Calculated properties

r2SCAN meta-GGA predicts that an O atom (bonded to 2 In and 1 Ga; 3.19 Å from the defect) at interstitial H (charge -1; as a hydroxyl; nearest metals Zn at 2.3 Å, In at 2.5 Å, Ga at 2.6 Å, In at 2.8 Å and In at 3.4 Å) in a-InGaZnO (In:Ga:Zn = 3:2:1) (remark: not checked against measurements; a learned potential made the glass; it may ionize in a larger cell; metals trap two of the electrons, and in HSE06 such forms are almost never as stable as charge +1; without the cell's charged background, about 0.2 eV higher per unit of positive charge; with the core hole its sign may differ) has an initial-state chemical shift of the O 1s binding energy from its mean in the defect-free film of -0.41 eV and an initial-state contribution to the O 1s binding energy shift, referenced to the same atom with no defect present of 0.06 eV.
r2SCAN meta-GGA gives an O atom (bonded to 1 Ga and 2 Zn; to 1 Ga and 3 Zn without the defect; 2.73 Å from the defect) at an O vacancy holding one H (charge +1; as H on metal; the missing O was bonded to 1 Ga and 2 Zn; nearest metals Zn at 1.7 Å, Zn at 1.8 Å, Ga at 2.6 Å, Zn at 3.1 Å and Ga at 3.2 Å) in a-InGaZnO (In:Ga:Zn = 1:1:2) (remark: not checked against measurements; a learned potential made the glass; without the cell's charged background, about 0.2 eV higher per unit of positive charge; with the core hole its sign may differ) an initial-state chemical shift of the O 1s binding energy from its mean in the defect-free film of -0.14 eV and an initial-state contribution to the O 1s binding energy shift, referenced to the same atom with no defect present of 0.01 eV.
r2SCAN meta-GGA predicts that an O atom (bonded to 2 In, 1 Ga and 1 Zn; 2.72 Å from the defect) at an O vacancy (charge +2; the missing O was bonded to 2 In and 2 Zn; nearest metals In at 2.2 Å, In at 2.4 Å, Zn at 2.7 Å, Zn at 2.9 Å and Zn at 3.1 Å) in amorphous InGaZnO4 (cooled at 270 K/ps) (remark: not checked against measurements; a learned potential made the glass; without the cell's charged background, about 0.2 eV higher per unit of positive charge; with the core hole its sign may differ) has an initial-state chemical shift of the O 1s binding energy from its mean in the defect-free film of 0.04 eV and an initial-state contribution to the O 1s binding energy shift, referenced to the same atom with no defect present of 0.44 eV.
r2SCAN meta-GGA predicts that an O atom (bonded to 3 Ga; 3.65 Å from the defect) at interstitial H (charge +1; as a hydroxyl; nearest metals Ga at 2.4 Å, Zn at 2.5 Å, Zn at 2.5 Å, Ga at 2.7 Å and Ga at 2.8 Å) in a-GaZnO (Ga:Zn = 2:1) (remark: not checked against measurements; a learned potential made the glass; without the cell's charged background, about 0.2 eV higher per unit of positive charge; with the core hole its sign may differ) has an initial-state chemical shift of the O 1s binding energy from its mean in the defect-free film of -0.20 eV and an initial-state contribution to the O 1s binding energy shift, referenced to the same atom with no defect present of 0.03 eV.
r2SCAN meta-GGA predicts that an O atom (bonded to 1 In, 2 Ga and 1 Zn; to 2 Ga and 1 Zn without the defect; 3.98 Å from the defect) at an O vacancy holding two H (charge +2; as one H on metal and a hydroxyl; the missing O was bonded to 3 In; nearest metals In at 2.0 Å, In at 2.3 Å, In at 2.6 Å, In at 2.9 Å and In at 3.3 Å) in a-InGaZnO (In:Ga:Zn = 5:1:6) (remark: not checked against measurements; a learned potential made the glass; without the cell's charged background, about 0.2 eV higher per unit of positive charge; with the core hole its sign may differ) has an initial-state chemical shift of the O 1s binding energy from its mean in the defect-free film of 0.69 eV and an initial-state contribution to the O 1s binding energy shift, referenced to the same atom with no defect present of 0.61 eV.
r2SCAN meta-GGA gives an O atom (bonded to 2 Ga and 2 Zn; 3.36 Å from the defect) at an O vacancy holding two H (charge 0; as two H on metals; the missing O was bonded to 1 Ga and 3 Zn; nearest metals Zn at 1.6 Å, Ga at 1.9 Å, Zn at 1.9 Å, Zn at 3.0 Å and Zn at 3.2 Å) in amorphous Ga-Zn oxide (Ga:Zn = 1:2) (remark: not checked against measurements; a learned potential made the glass; with the core hole its sign may differ) an initial-state chemical shift of the O 1s binding energy from its mean in the defect-free film of -0.02 eV and an initial-state contribution to the O 1s binding energy shift, referenced to the same atom with no defect present of -0.03 eV.
r2SCAN meta-GGA gives an O atom (bonded to 4 In; 3.49 Å from the defect) at interstitial H (charge -1; as H on metal; nearest metals In at 1.8 Å, In at 2.1 Å, In at 3.1 Å, In at 3.5 Å and In at 3.7 Å) in a-InGaO (In:Ga = 3:1) (remark: not checked against measurements; a learned potential made the glass; usually not the lowest form at this charge; without the cell's charged background, about 0.2 eV higher per unit of positive charge; with the core hole its sign may differ) an initial-state chemical shift of the O 1s binding energy from its mean in the defect-free film of -0.20 eV and an initial-state contribution to the O 1s binding energy shift, referenced to the same atom with no defect present of -0.11 eV.
r2SCAN meta-GGA gives an O atom (bonded to 1 In and 2 Ga; 3.58 Å from the defect) at an O vacancy holding two H (charge +2; as one H on metal and a hydroxyl; the missing O was bonded to 1 Ga and 3 Zn; nearest metals Zn at 1.8 Å, Zn at 1.9 Å, Zn at 2.1 Å, Ga at 2.4 Å and In at 3.4 Å) in a-InGaZnO (In:Ga:Zn = 1:2:1) (remark: not checked against measurements; a learned potential made the glass; without the cell's charged background, about 0.2 eV higher per unit of positive charge; with the core hole its sign may differ) an initial-state chemical shift of the O 1s binding energy from its mean in the defect-free film of 0.23 eV and an initial-state contribution to the O 1s binding energy shift, referenced to the same atom with no defect present of 0.52 eV.
r2SCAN meta-GGA gives an O atom (bonded to 2 In and 2 Zn; 3.11 Å from the defect) at an O vacancy (charge 0; the missing O was bonded to 2 In and 2 Zn; nearest metals Zn at 1.8 Å, In at 1.9 Å, Zn at 2.2 Å, In at 2.5 Å and In at 2.9 Å) in a-InGaZnO (In:Ga:Zn = 2:1:2) (remark: not checked against measurements; a learned potential made the glass; it may ionize in a larger cell; with the core hole its sign may differ) an initial-state chemical shift of the O 1s binding energy from its mean in the defect-free film of 0.38 eV and an initial-state contribution to the O 1s binding energy shift, referenced to the same atom with no defect present of 0.24 eV.
r2SCAN meta-GGA gives an O atom (bonded to 2 In and 2 Zn; 3.63 Å from the defect) at interstitial H (charge -1; as a hydroxyl; nearest metals Zn at 2.3 Å, Zn at 2.3 Å, Zn at 2.5 Å, In at 2.7 Å and In at 3.1 Å) in a-InGaZnO (In:Ga:Zn = 4:2:3) (remark: not checked against measurements; a learned potential made the glass; it may ionize in a larger cell; metals trap two of the electrons, and in HSE06 such forms are almost never as stable as charge +1; without the cell's charged background, about 0.2 eV higher per unit of positive charge; with the core hole its sign may differ) an initial-state chemical shift of the O 1s binding energy from its mean in the defect-free film of -0.32 eV and an initial-state contribution to the O 1s binding energy shift, referenced to the same atom with no defect present of 0.19 eV.
r2SCAN meta-GGA predicts that an O atom (bonded to 3 In and 1 Zn; 2.82 Å from the defect) at an O vacancy holding two H (charge 0; as two H on metals; the missing O was bonded to 3 In; nearest metals In at 2.0 Å, In at 2.2 Å, In at 2.5 Å, Zn at 2.6 Å and In at 3.6 Å) in a-InGaZnO (In:Ga:Zn = 3:1:1) (remark: not checked against measurements; a learned potential made the glass; with the core hole its sign may differ) has an initial-state chemical shift of the O 1s binding energy from its mean in the defect-free film of 0.04 eV and an initial-state contribution to the O 1s binding energy shift, referenced to the same atom with no defect present of 0.11 eV.
r2SCAN meta-GGA predicts that an O atom (bonded to 3 Ga and 1 Zn; 3.37 Å from the defect) at an O vacancy holding two H (charge 0; as two H on metals; the missing O was bonded to 2 Ga and 1 Zn; nearest metals Ga at 1.7 Å, Zn at 2.0 Å, Ga at 2.0 Å, Ga at 3.1 Å and In at 3.4 Å) in a-InGaZnO (In:Ga:Zn = 1:3:2) (remark: not checked against measurements; a learned potential made the glass; with the core hole its sign may differ) has an initial-state chemical shift of the O 1s binding energy from its mean in the defect-free film of 0.29 eV and an initial-state contribution to the O 1s binding energy shift, referenced to the same atom with no defect present of 0.10 eV.
r2SCAN meta-GGA predicts that an O atom (bonded to 4 Zn; 3.08 Å from the defect) at an O vacancy (charge +2; the missing O was bonded to 2 In, 1 Ga and 1 Zn; nearest metals In at 2.4 Å, In at 2.5 Å, Zn at 2.6 Å, Ga at 2.8 Å and Zn at 2.9 Å) in a-InGaZnO (In:Ga:Zn = 2:1:3) (remark: not checked against measurements; a learned potential made the glass; without the cell's charged background, about 0.2 eV higher per unit of positive charge; with the core hole its sign may differ) has an initial-state chemical shift of the O 1s binding energy from its mean in the defect-free film of 0.67 eV and an initial-state contribution to the O 1s binding energy shift, referenced to the same atom with no defect present of 0.39 eV.
r2SCAN meta-GGA gives an O atom (bonded to 3 Ga; 3.90 Å from the defect) at an O vacancy (charge +2; the missing O was bonded to 3 Ga; nearest metals Ga at 2.3 Å, Ga at 2.4 Å, Ga at 2.7 Å, Ga at 3.0 Å and Ga at 3.3 Å) in glassy Ga2O3 (remark: not checked against measurements; a learned potential made the glass; without the cell's charged background, about 0.2 eV higher per unit of positive charge; with the core hole its sign may differ) an initial-state chemical shift of the O 1s binding energy from its mean in the defect-free film of -0.30 eV and an initial-state contribution to the O 1s binding energy shift, referenced to the same atom with no defect present of -0.41 eV.
r2SCAN meta-GGA predicts that an O atom (bonded to 4 In; 3.82 Å from the defect) at interstitial H (charge +1; as a hydroxyl; nearest metals In at 2.6 Å, Zn at 2.6 Å, In at 2.7 Å, In at 3.1 Å and In at 3.2 Å) in a-InZnO (In:Zn = 2:1) (remark: not checked against measurements; a learned potential made the glass; includes a lasting rearrangement of the glass; without the cell's charged background, about 0.2 eV higher per unit of positive charge; with the core hole its sign may differ) has an initial-state chemical shift of the O 1s binding energy from its mean in the defect-free film of 0.27 eV and an initial-state contribution to the O 1s binding energy shift, referenced to the same atom with no defect present of -0.01 eV.
r2SCAN meta-GGA predicts that an O atom (bonded to 4 In; 2.95 Å from the defect) at interstitial H (charge -1; as H on metal; nearest metals In at 2.0 Å, In at 2.0 Å, In at 2.6 Å, In at 2.8 Å and In at 3.4 Å) in glassy In2O3 (remark: not checked against measurements; a learned potential made the glass; usually not the lowest form at this charge; without the cell's charged background, about 0.2 eV higher per unit of positive charge; with the core hole its sign may differ) has an initial-state chemical shift of the O 1s binding energy from its mean in the defect-free film of 0.60 eV and an initial-state contribution to the O 1s binding energy shift, referenced to the same atom with no defect present of 0.03 eV.